Calculated properties

decomposition of the MoN adsorbate to Mo and N adatoms on molybdenum (110) / r2SCAN+rVV10//rev-vdW-DF2 (remark: the same calculation in rev-vdW-DF2 missed its lab check) / intrinsic activation energy of the surface step, from the adsorbed reactant: 0.50 eV
H-transfer step from adsorbed NH<sub>2</sub> to the Ru(0001) surface, NH<sub>2</sub>* → NH* + H* / RPBE//rev-vdW-DF2 / intrinsic activation energy of the surface step, from the adsorbed reactant: 0.79 eV
the reaction SiH2OC(CH3)(CHC(CH3)(O))* → acac* + SiH2* on Rh(211), acac: acetylacetonate / rev-vdW-DF2 (remark: this method missed its lab check; the barrier may be too low, as DFT didn't follow the whole path) / intrinsic activation energy of the surface step, from the adsorbed reactant: 0.83 eV